At the r2SCAN molecular dynamics level, one impact of a neutral 25 eV Ar atom on fluorinated monoclinic HfO$_{2}$(-111) surface with 18.3 F atoms per nm² (incident at 30° from the normal, on a line that passes 1.72 Å from F 1.0 Å above the top and 1.09 Å from Hf 0.5 Å below the top, slab at 0 K) (remark: not checked against measurements; one trajectory, not a mean) shows a kinetic energy of the reflected Ar of 2.78 eV, a share of its energy that the reflected Ar keeps of 11.1 %, an exit angle of the reflected Ar (from the normal) of 26 degrees and a scattering angle of the reflected Ar (from its incident direction) of 124 degrees.